First-principles data

reaction Ti(NH2)Cp2* → Ti(NH2)(Cp)* + (Cp)* on N/Ti-terminated TiN(100) by r2SCAN+rVV10//rev-vdW-DF2 (remark: the same calculation in rev-vdW-DF2 missed its lab check) => ETS − EIS, with the adsorbed reactant as initial state 0.15 eV
reaction HI* → H* + I* on Al/Cu-terminated η2-CuAl(001) (axes b < c < a) by RPBE//rev-vdW-DF2 (remark: the saddle is mainly another motion than the bond's breaking) => ETS − EIS, with the adsorbed reactant as initial state 0.05 eV, TS energy vs. gas-phase reactant 0.07 eV
conversion of Ir(acac)(CO)₂* to co-adsorbed Ir(CO)₂* and acac* on Ir(211) covered beforehand with 6.6 CH₃ per nm², 1.82 nm² cell, acac: acetylacetonate by r2SCAN+rVV10//rev-vdW-DF2 (remark: the same calculation in rev-vdW-DF2 missed its lab check on clean surfaces' barriers) => ETS − EIS, with the adsorbed reactant as initial state 0.32 eV, TS energy vs. gas-phase reactant -1.87 eV, TS energy shift, covered minus clean surface, gas-referenced 3.12 eV
reaction Ni(EtCp)2* → Ni(EtCp)* + (EtCp)* on Al/Ni-terminated NiAl(110) precovered with 4.9 C2H5 per nm², 1.64 nm² cell by rev-vdW-DF2 (remark: this method missed its lab check on clean surfaces' barriers; only an estimate, as no saddle converged) => ETS − EIS, with the adsorbed reactant as initial state 1.75 eV, TS energy vs. gas-phase reactant 0.92 eV
reaction Mo((CH3)3CN)2Cl2* → Mo((CH3)3CN)2Cl* + Cl* on Mo(110) precovered with 2.3 (CH3)3CN per nm², 1.75 nm² cell by RPBE//rev-vdW-DF2 (remark: it may split as it lands; the saddle has no imaginary mode on a rigid slab; the reactant is unbound in this method, so this means little; the top lies below the separated reactants or products) => ETS − EIS, with the adsorbed reactant as initial state -0.06 eV
reaction Ru(CH2CHCHCH2)(PhEt)* → Ru(PhEt)* + CH2CHCHCH2* on Ru(0001) precovered with 7.5 NH per nm², 1.59 nm² cell, PhEt: ethylbenzene by r2SCAN+rVV10//rev-vdW-DF2 (remark: the same calculation in rev-vdW-DF2 missed its lab check on clean surfaces' barriers; an adsorbate's ring lies on the surface, and has nearly left its metal; the layer has a lower arrangement that the search missed; the barrier may be far too high, as the path may not begin at the reactant's lowest pose; a lower path may have been missed; only an estimate, as no saddle converged) => ETS − EIS, with the adsorbed reactant as initial state 2.05 eV
CH₂CHN(CH₂)CH₂(ads) → CH₂CHNCH₂(ads) + CH₂(ads) on Ni₂Al₃(101̄1) with Al termination by RPBE//rev-vdW-DF2 => ETS − EIS, with the adsorbed reactant as initial state 1.54 eV
reaction Si2Cl6* → 2 SiCl3* on Ni-terminated δ-Ni2Si(100) (axes b < a < c) precovered with 1.9 PF3 per nm², 1.05 nm² cell by r2SCAN+rVV10//rev-vdW-DF2 (remark: the same calculation in rev-vdW-DF2 missed its lab check on clean surfaces' barriers; close to its periodic image, so may depend on the cell's size; only an estimate, as no saddle converged) => ETS − EIS, with the adsorbed reactant as initial state 0.65 eV, reverse Ea relative to isolated adsorbed products 2.91 eV
SiBr₂CH₃(ads) → SiBrCH₃(ads) + Br(ads) on clean Si-terminated ZrSi₂(021), axes c < a < b by r2SCAN+rVV10//rev-vdW-DF2 (remark: the same calculation in rev-vdW-DF2 missed its lab check; the saddle has no imaginary mode on a rigid slab; further bonds break past the saddle) => ETS − EIS, with the adsorbed reactant as initial state 0.44 eV
decomposition of chemisorbed or physisorbed AlH(CH₃)₂Cl to surface-bound Al(CH₃)₂Cl and H on Al/Ru-terminated RuAl(110) by r2SCAN+rVV10//rev-vdW-DF2 (remark: the same calculation in rev-vdW-DF2 missed its lab check; the saddle is mainly another motion than the bond's breaking; the slab's lower magnetic state isn't used; further bonds break past the saddle) => ETS − EIS, with the adsorbed reactant as initial state 0.14 eV
reaction Rh(cod)(Cp)* → Rh(cod)* + (Cp)* on Rh(111) precovered with 5.7 NH per nm², 1.57 nm² cell, cod: 1,5-cyclooctadiene by optB88-vdW//rev-vdW-DF2 (remark: the same calculation in rev-vdW-DF2 missed its lab check on clean surfaces' barriers; the barrier may be too high, as the path starts above the reactants' lowest state; a lower path may have been missed) => ETS − EIS, with the adsorbed reactant as initial state 2.31 eV, TS energy vs. gas-phase reactant 1.07 eV
the reaction Ti(CH3)2Cp2* → Ti(CH3)2(Cp)* + (Cp)* on Si-terminated C54-TiSi2(111) precovered with 3.9 N(CH3)2 per nm², 1.82 nm² cell by r2SCAN+rVV10//rev-vdW-DF2 (remark: the same calculation in rev-vdW-DF2 missed its lab check on clean surfaces' barriers; the search may have missed a lower arrangement of the layer; a lower path may have been missed; only an estimate, as no saddle converged) => ETS − EIS, with the adsorbed reactant as initial state 3.00 eV, TS energy vs. gas-phase reactant 2.39 eV
reaction Hf(CH3O)(MeCp)2(NH2)* → Hf(CH3O)(MeCp)2* + NH2* on Hf/N-terminated HfN(100) by optB88-vdW//rev-vdW-DF2 (remark: the same calculation in rev-vdW-DF2 missed its lab check) => ETS − EIS, with the adsorbed reactant as initial state 0.75 eV
the reaction PF* → F* + P* on Mo/Si-terminated tetragonal MoSi2(110) by r2SCAN+rVV10//rev-vdW-DF2 (remark: the same calculation in rev-vdW-DF2 missed its lab check; the saddle is mainly another motion than the bond's breaking) => ETS − EIS, with the adsorbed reactant as initial state 0.24 eV
the reaction IrCl(CO)3* → IrCl(CO)2* + CO* on Al/Ir-terminated IrAl(110) precovered with 5.9 Cl per nm², 1.02 nm² cell by RPBE//rev-vdW-DF2 (remark: the layer rearranges into a higher form than its reference, and a lower one may exist; an adsorbed state may be short-lived; the surface itself rearranges; further bonds break past the saddle; the reactant is unbound in this method, so this means little) => ETS − EIS, with the adsorbed reactant as initial state 0.40 eV
H elimination from adsorbed CH₄ to adsorbed CH₃ on Al-terminated Al₃Ta(110) already carrying 8.6 CH₃/nm², 1.4 nm² cell by optB88-vdW//rev-vdW-DF2 (remark: the same calculation in rev-vdW-DF2 missed its lab check on clean surfaces' barriers; the layer has a lower arrangement that the search missed; the layer rearranges into a higher form than its reference, and a lower one may exist) => ETS − EIS, with the adsorbed reactant as initial state 2.57 eV, TS energy vs. gas-phase reactant 2.39 eV, TS energy shift, covered minus clean surface, gas-referenced 0.84 eV
the reaction SiI2CH3* → SiICH3* + I* on Sc/Si-terminated ScSi(010) (axes c < a < b) by r2SCAN+rVV10//rev-vdW-DF2 (remark: the same calculation in rev-vdW-DF2 missed its lab check; further bonds break past the saddle; the top lies below the separated reactants or products) => ETS − EIS, with the adsorbed reactant as initial state 0.06 eV
the reaction Al(CH3CH(CH2)CH3)I* → AlI* + CH3CH(CH2)CH3* on Al-terminated D023-ZrAl3(110) by optB88-vdW//rev-vdW-DF2 (remark: the same calculation in rev-vdW-DF2 missed its lab check) => ETS − EIS, with the adsorbed reactant as initial state 0.51 eV
reaction Cu(Cp)* → Cu* + (Cp)* on Al/Cu-terminated θ-CuAl2(101) by rev-vdW-DF2 (remark: this method missed its lab check; the saddle has no imaginary mode on a rigid slab; the surface itself rearranges) => ETS − EIS, with the adsorbed reactant as initial state 0.26 eV
the reaction Mo(NH)I* → MoI* + NH* on Mo/N-terminated β-Mo2N(001) by rev-vdW-DF2 (remark: this method missed its lab check; the program warned about an electronic state; a lower path, on which other bonds change too, may exist) => ETS − EIS, with the adsorbed reactant as initial state 1.25 eV
CH₃CHOH(ads) → CH₂CHOH(ads) + H(ads) on the Pt(111) surface by rev-vdW-DF2 (remark: this method missed its lab check) => ETS − EIS, with the adsorbed reactant as initial state 0.73 eV
decomposition of SiH₃SiH₂* to SiH₃* + SiH₂* on Si-terminated Mo₃Si(110) with an overlayer of 14.8 Si atoms nm⁻², 1.35 nm² cell by optB88-vdW//rev-vdW-DF2 (remark: the same calculation in rev-vdW-DF2 missed its lab check on clean surfaces' barriers; the layer has a lower arrangement that the search missed) => ETS − EIS, with the adsorbed reactant as initial state 1.11 eV, TS energy shift, covered minus clean surface, gas-referenced 1.67 eV
the reaction CH3C(CH)N* → CH3CN* + CH* on Ni/Si-terminated NiSi(010) (axes b < a < c) by RPBE//rev-vdW-DF2 (remark: the barrier may be too low, as DFT didn't follow the whole path) => ETS − EIS, with the adsorbed reactant as initial state 1.28 eV
reaction Ni(CH2CHCH2)(Cp)* → Ni(CH2CCH2)(Cp)* + H* on Si-terminated NiSi2(111) precovered with 5.2 CH3 per nm², 1.15 nm² cell by rev-vdW-DF2 (remark: this method missed its lab check on clean surfaces' barriers; DFT didn't follow the whole path) => ETS − EIS, with the adsorbed reactant as initial state 1.80 eV, TS energy vs. gas-phase reactant 1.08 eV
H₂* → 2 H* on the Si-terminated (112) surface of tetragonal WSi₂ with 9.6 preadsorbed H atoms per nm², 1.24 nm² cell by RPBE//rev-vdW-DF2 => ETS − EIS, with the adsorbed reactant as initial state 1.48 eV, TS energy vs. gas-phase reactant 1.51 eV, TS energy shift, covered minus clean surface, gas-referenced 0.76 eV
reaction Sc(Me-amd)3* → Sc(CH3NC(CH3)NCH2)(Me-amd)2* + H* on Al/Sc-terminated Al3Sc(111) precovered with 2.0 Me-amd per nm², 2.03 nm² cell, Me-amd: N,N'-dimethylacetamidinate by RPBE//rev-vdW-DF2 (remark: the layer rearranges into a higher form than its reference, and a lower one may exist; the reactant is unbound in this method, so this means little) => ETS − EIS, with the adsorbed reactant as initial state 3.21 eV
elementary step SiH₂Cl₂* → SiH₂Cl* + Cl* on RuSi(110) (CsCl structure, Ru/Si termination) precovered with 14.4 Si nm⁻², 0.97 nm² cell by optB88-vdW//rev-vdW-DF2 (remark: the same calculation in rev-vdW-DF2 missed its lab check on clean surfaces' barriers) => ETS − EIS, with the adsorbed reactant as initial state 0.98 eV, TS energy vs. gas-phase reactant 0.51 eV